Computed values

We ran r²SCAN on Br6CrCsMn (space group P63/mmc) and found that its total magnetic moment per atom is 0.9 μB per atom.